First-principles data

At the r2SCAN level, the Ru-Ni-Cu-Al compound RuNiCuAl3 (P4mm) shows a heat of formation of -0.58 eV atom⁻¹.
At the PBEsol level, SrPdCu4 (F-43m) shows a heat of formation of -0.08 eV atom⁻¹.
According to LDA, indium bismuth telluride (In2Bi2Te5) (P-3m1) has a heat of formation of -0.23 eV atom⁻¹.
At the SevenNet-0 (machine-learned potential) level, In2Pb3O5Se (P4/mmm) shows a heat of formation of -1.09 eV atom⁻¹.
At the r2SCAN+SOC level, In3Se2SF3 (R32) shows a heat of formation of -1.46 eV atom⁻¹.
According to OFR2, cobalt aluminum boride (Co3Al2B2) (Cmmm) (remark: doubtful: it includes the strain energy of another functional's geometry) has a heat of formation of -0.41 eV atom⁻¹.
At the MS0 level, ruthenium tin silicide (Ru3Sn2Si) (Cmmm) shows a heat of formation of -0.20 eV atom⁻¹.
At the LAK level, the Ta-Nb-Au compound Ta2NbAu6 (R-3m) (remark: doubtful: it includes the strain energy of another functional's geometry) shows a heat of formation of 0.08 eV atom⁻¹.
At the r2SCAN level, Pb4S2SeTe (R3m) (remark: doubtful: it includes the strain energy of another functional's geometry) shows a heat of formation of -0.61 eV atom⁻¹.
At the r2SCAN level, the Sc-Co-Al-Sn compound Sc3CoAl3Sn2 (P-62m) shows a heat of formation of -0.61 eV atom⁻¹.
According to MACE-MPA-0 (machine-learned potential), barium gold arsenide (Ba2AuAs) (R3m) has a heat of formation of -0.89 eV atom⁻¹.
According to TM, nickel aluminum silicide (Ni2AlSi) (Fm-3m) has a heat of formation of -0.62 eV atom⁻¹.
According to MACE-MPA-0+D3(BJ) (machine-learned potential), cadmium mercury sulfide (CdHg2S3) (Cmc2_1) has a heat of formation of -0.36 eV atom⁻¹.
According to LDA, Ru2CaS2O4 (C2) (remark: doubtful: it includes the strain energy of another functional's geometry) has a heat of formation of -1.37 eV atom⁻¹.
At the PET-OMat-S+D3(BJ) (machine-learned potential) level, potassium mercury indium selenide (KHg2InSe4) (I222) shows a heat of formation of -0.52 eV atom⁻¹.
According to PBEsol+SOC, Hf3Ge3N8 (R-3m) (remark: doubtful: it includes the strain energy of another functional's geometry) has a heat of formation of -0.77 eV atom⁻¹.
According to PET-OMat-S (machine-learned potential), Ni4CaAsP2 (P4/mmm) has a heat of formation of -0.62 eV atom⁻¹.
At the SOGGA11 level, ZrAuCuAl (F-43m) shows a heat of formation of -0.49 eV atom⁻¹.
At the PBEsol level, strontium calcium oxide (SrCaO2) (Pnma) shows a heat of formation of -2.82 eV atom⁻¹.
At the PBEsol level, hafnium ruthenium carbide (HfRuC) (P-62m) shows a heat of formation of -0.34 eV atom⁻¹.
According to r2SCAN+D3(BJ)-ATM, AgZnHgI5 (P1) (remark: doubtful: it includes the strain energy of another functional's geometry) has a heat of formation of -0.64 eV atom⁻¹.
At the HSE06 level, hexagonal GaPtMn shows a heat of formation of -0.75 eV atom⁻¹.
At the PBEsol level, molybdenum aluminum gallium antimonide (Mo3Al2GaSb3) (Fmm2) shows a heat of formation of -0.15 eV atom⁻¹.
According to r2SCAN, InCuMgTeS2 (Cm) has a heat of formation of -0.82 eV atom⁻¹.